1. In4Ga2PAs5 (P1), neutral In-site vacancy (VIn) (site 2 of 4), 36-atom cell, from the pure elements: PBEsol ΔE_f 3.4 eV
2. Y2Hf3Zn2 (R3m), Cd-for-Zn substitution (CdZn) (next to 4 Hf, 4 Y and 3 Zn), 1 in 8: PBEsol average DOS within approximately ±0.4 eV of the Fermi level 0.713 states/eV per atom
3. Pb3SnS4 (P-1), neutral S vacancy (next to 4 Pb and 2 Sn), 32-atom cell: TPSSh theoretical max. energy gap near E_F 0.571 eV, theoretical energy of the lowest unoccupied state relative to the highest occupied state 0.571 eV
4. CuZrF6 (C2/m), (100) surface, 8.6 Å film: PBEsol+U (remark: doubtful: it includes the strain energy of another functional's geometry) surface energy per unit area 0.7 J m⁻²
5. Sr4Ca3 (I4/mmm): v2-sregTM average DOS within approximately ±0.2 eV of the Fermi level 1.555 states/eV per atom
6. KNa2P (Pmmn), (100) surface, 19.6 Å film: PBEsol+D3(BJ) theoretical direct band gap 0.305 eV
7. Mg2MnI6 (P-31m), 2D sheet, 2 layers: rVV10 E_vac − E_VBM 5.8 eV
8. SnCdHg2S4 (I-4): LDA formation enthalpy -0.4 eV per atom